Computed values

Compound  Space group  System  Theory  Remark  Result
B-Ta2O5  C2/c  point defect Au_{i}  r2SCAN with HSE06 band edges  a lower state may be missing; such peaks were too low in GaN  PL peak position for radiative electron capture by the +3 charge state 1.47 eV
3C-SiC  F-43m  Fe on C's site, charge +2, 2 unpaired electrons, Fe relaxed off the site, like an interstitial beside a vacancy, no free-carrier scattering  r2SCAN + T-matrix and Boltzmann transport  this method missed its lab check on dopants that give free carriers; the defect's scattering is probably a little low; leaves out scattering by the defect's spin or reorientation; may not be converged in the phonon mesh  lattice thermal conductivity at room temperature for a defect concentration of 1 × 10¹⁷ cm⁻³ 502 W m⁻¹ K⁻¹; κ_L at room temperature with 1 × 10¹⁸ defects/cm³ 477 W m⁻¹ K⁻¹; lattice thermal conductivity κ_l (300 K, 1e19 defects/cm³) 367 W m⁻¹ K⁻¹; lattice heat conductivity for 1 × 10²⁰ defects per cubic centimetre at room temperature 195 W m⁻¹ K⁻¹
the gas-phase dissociation SiMe2Br → SiMe2 + Br  -  -  B2GP-PLYP-D3(BJ)//ωB97X-D3(BJ)  not checked against measurements  bond dissociation energy at 0 K 3.15 eV
Ni adatom defect in free-standing monolayer WS2 (2H phase)  -  -  rev-vdW-DF2  not checked against measurements  zero-charge defect formation energy, bulk fcc nickel reservoir 1.70 eV
shorted metal-ferroelectric-metal structure of Pca2_1 Hf0.5Zr0.5O2(111) with Ru(0001) as top and bottom electrodes  -  6 cation planes thick, ordered alloy, hcp Ru strained to fit the film, abrupt single-domain model, polarization counted from cubic fluorite, polarized from bottom to top, with one O vacancy just under cation plane 2 from the bottom (by its place in the cubic fluorite), on a site that is fourfold in the bulk, one per 45 Å², neutral cell, planes counted from the interface that the polarization points away from  r2SCAN+rVV10  not checked against measurements  average Bader charge of the cations in cation plane 1 2.48 e; average Bader charge of the cations in cation plane 2 2.63 e; average Bader charge of the cations in cation plane 3 2.67 e; average Bader charge of the cations in cation plane 4 2.67 e; average Bader charge of the cations in cation plane 5 2.67 e; average Bader charge of the cations in cation plane 6 2.49 e
gas-phase dissociative ionization e⁻ + MoMe(CO)2 → MoMe(CO) + CO⁺ + 2 e⁻  -  -  CCSD(T)//ωB97X-D3(BJ)  not checked against measurements; some of this molecule's thresholds have a large triples correction  thermochemical onset at 0 K 15.66 eV
amorphous InGaZnO4 (cooled at 3 K/ps)  -  O atom (bonded to 3 In at 2.06 to 2.13 Å), defect-free, quenched sample 4  LAK on r2SCAN geometries  such values missed their lab check; a learned potential made the glass  ¹⁷O NMR quadrupolar coupling parameter C_Q 3.63 MHz
interfacial Sn at coincident Mo(110)/TiN(001)  -  one solute atom per 0.84 nm², matched at 12:10 surface cells, rotated by 26.2°, TiN strained by -1.9% and -4.1%  r2SCAN meta-GGA  this method missed its lab check; an idealized interface, with no sites tried inside the TiN; the fracture surfaces are metastable  free-surface minus interface segregation energy per solute atom (Rice-Wang, negative = embrittling), with the solute on the TiN fracture surface 0.70 eV; areal change in work of separation caused by the solute (negative if embrittling), solute on the TiN fracture surface 0.13 J/m²
CHOH adsorbed on Rh(211) precovered with 1.7 hfac per nm²  -  1.78 nm² cell, hfac: hexafluoroacetylacetonate  r2SCAN+rVV10//rev-vdW-DF2  the same calculation in rev-vdW-DF2 missed its lab check on clean surfaces; the search may have missed a lower arrangement of the layer; the slab's lower magnetic state isn't used  E_form (ref. CH4(g), H2O(g), H2(g)) 0.89 eV
reaction Mo(C6H6)2* → Mo(cyclo[CCHCHCHCHCH])(C6H6)* + H* on Si-terminated Mo3Si(110)  -  -  harmonic transition-state theory on r2SCAN+rVV10//rev-vdW-DF2  the same calculation in rev-vdW-DF2 missed its lab check on barriers; the barrier may be too low, as DFT didn't follow the whole path  log10 of the forward rate constant in s⁻¹ at 200 °C 6.1; log10 of the forward rate constant in s⁻¹ at 300 °C 7.2; log10 of the forward rate constant in s⁻¹ at 400 °C 7.9; log10 of the site-normalized backward rate constant in s⁻¹ at unit coverages, 300 °C -5.4; log10 of the reactive sticking coefficient at 300 °C -0.3
Si2N2O  Cmc2_1  V_{N}-Al_{Si} complex, charge +1, spin 1/2, about C1 symmetry, nucleus: Si with 1 O at 1.62 Å and 3 N at 1.71 to 1.75 Å, 2.89 Å from the atom with the most spin  HSE06 hybrid DFT  this charge is never the stable one; not fully relaxed; the isotropic part lacks core polarization  smallest-magnitude principal value of the ²⁹Si hyperfine tensor -11.7 MHz; intermediate-magnitude principal value of the ²⁹Si hyperfine tensor -11.9 MHz; largest-magnitude principal value of the ²⁹Si hyperfine tensor -15.7 MHz
Os  P63/mmc  free-standing 1.08 nm thick (0001) film, 5 atomic layers, 300 K, current along [11-20]  RPBE on rescaled r2SCAN geometries  not checked against measurements  ballistic-limit G/W 21.9 G₀/nm; Sharvin conductance per unit area 1.56 ×10¹⁵ S/m²; ballistic conductance per unit area normalised by its bulk value 1.33; conductivity ratio σ/σ_bulk assuming equal, constant relaxation times 1.08